First-principles data

[rev-vdW-DF2] MoSi2-type Au2Al [I4/mmm]: lowest optical phonon frequency at Γ (imaginary shown as negative) = 88.69 cm⁻¹